Calculated properties

compound	case	functional	remark	result
amorphous InGaZnO4 (cooled at 3 K/ps)	Ga atom (bonded to 4 O; 3.74 Å from the defect) at an O vacancy holding one H (charge +1; as H on metal; the missing O was bonded to 3 In; nearest metals In at 2.1 Å, In at 2.1 Å, In at 2.2 Å, Zn at 2.9 Å and Ga at 3.4 Å)	LAK on r2SCAN geometries	such values missed their lab check; a learned potential made the glass	⁷¹Ga quadrupolar coupling constant C_Q 24.7 MHz
amorphous Ga<sub>2</sub>O<sub>3</sub>	Ga atom (bonded to 4 O; to 6 O without the defect; 2.93 Å from the defect) at interstitial H (charge +1; as a hydroxyl; nearest metals Ga at 2.5 Å, Ga at 2.6 Å, Ga at 2.9 Å, Ga at 3.0 Å and Ga at 3.3 Å)	HSE06 on r2SCAN geometries	such values missed their lab check; a learned potential made the glass	⁷¹Ga quadrupolar coupling constant C_Q -21.7 MHz
amorphous In-Ga-Zn-O (In:Ga:Zn = 1:3:2)	Ga atom (bonded to 4 O; 3.50 Å from the defect) at interstitial H (charge -1; as H on metal; nearest metals Zn at 1.6 Å, Ga at 1.8 Å, Zn at 2.8 Å, Zn at 2.9 Å and Ga at 2.9 Å)	r2SCAN meta-GGA	such values missed their lab check; a learned potential made the glass; usually not the lowest form at this charge	⁷¹Ga quadrupolar coupling constant C_Q -9.6 MHz; asymmetry parameter of the nuclear quadrupole interaction 0.36
amorphous Ga-Zn mixed oxide with a molar Ga-to-Zn ratio of 1:1	Ga atom (with a share of the trapped electrons; neighbours O at 1.82, 1.88 and 1.91 Å; nearest metal Zn at 2.57 Å; 1.77 Å from the defect) at an O vacancy (charge 0; the missing O was bonded to 2 Ga and 2 Zn; nearest metals Zn at 1.7 Å, Ga at 1.8 Å, Ga at 1.8 Å, Zn at 2.6 Å and Zn at 3.1 Å)	LAK on r2SCAN geometries	such values missed their lab check; a learned potential made the glass	⁷¹Ga quadrupolar coupling constant C_Q -11.3 MHz; asymmetry parameter of the nuclear quadrupole interaction 0.61
amorphous Ga-Zn mixed oxide with a molar Ga-to-Zn ratio of 1:5	Ga atom (bonded to 4 O; 3.27 Å from the defect) at interstitial H (charge -1; as H on metal; nearest metals Zn at 1.6 Å, Zn at 1.8 Å, Zn at 2.6 Å, Ga at 2.9 Å and Zn at 3.2 Å)	r2SCAN meta-GGA	such values missed their lab check; a learned potential made the glass; usually not the lowest form at this charge	⁷¹Ga quadrupolar coupling constant C_Q -20.5 MHz; asymmetry parameter of the nuclear quadrupole interaction 0.71
amorphous Ga-Zn mixed oxide with a molar Ga-to-Zn ratio of 2:1	Ga atom (bonded to 4 O at 1.81 to 1.87 Å), pristine structure from quench run 2	r2SCAN meta-GGA	such values missed their lab check; a learned potential made the glass	⁷¹Ga quadrupolar coupling constant C_Q 16.0 MHz; asymmetry parameter of the nuclear quadrupole interaction 0.31
amorphous Ga-Zn mixed oxide with a molar Ga-to-Zn ratio of 5:1	Ga atom (bonded to 5 O; 3.89 Å from the defect) at an O vacancy holding one H (charge +1; as H on metal; the missing O was bonded to 3 Ga; nearest metals Ga at 1.8 Å, Ga at 2.2 Å, Ga at 2.4 Å, Ga at 3.3 Å and Ga at 3.5 Å)	HSE06 on r2SCAN geometries	such values missed their lab check; a learned potential made the glass	⁷¹Ga quadrupolar coupling constant C_Q 11.7 MHz
amorphous In-Ga-Zn oxide (In:Ga:Zn = 2:2:1)	Ga atom (bonded to 4 O at 1.85 to 1.89 Å), defect-free, quenched sample 7	HSE06 on r2SCAN geometries	such values missed their lab check; a learned potential made the glass	⁷¹Ga quadrupolar coupling constant C_Q 25.9 MHz
amorphous In-Ga-Zn oxide (In:Ga:Zn = 1:2:1)	Ga atom (bonded to 4 O; 2.69 Å from the defect) at interstitial H (charge -1; as a hydroxyl; nearest metals Zn at 2.4 Å, Ga at 2.5 Å, Zn at 2.6 Å, Ga at 2.7 Å and Zn at 2.7 Å)	HSE06 on r2SCAN geometries	such values missed their lab check; a learned potential made the glass; it may ionize in a larger cell; metals trap two of the electrons, and in HSE06 such forms are almost never as stable as charge +1	⁷¹Ga quadrupolar coupling constant C_Q -15.4 MHz
amorphous In-Ga mixed oxide with a molar In-to-Ga ratio of 1:5	Ga atom (bonded to 4 O; 2.72 Å from the defect) at interstitial H (charge -1; as a hydroxyl; nearest metals Ga at 2.5 Å, Ga at 2.5 Å, Ga at 2.7 Å, Ga at 3.0 Å and Ga at 3.1 Å)	r2SCAN meta-GGA	such values missed their lab check; a learned potential made the glass; metals trap two of the electrons, and in HSE06 such forms are almost never as stable as charge +1; includes a lasting rearrangement of the glass	⁷¹Ga quadrupolar coupling constant C_Q 20.4 MHz; asymmetry parameter of the nuclear quadrupole interaction 0.47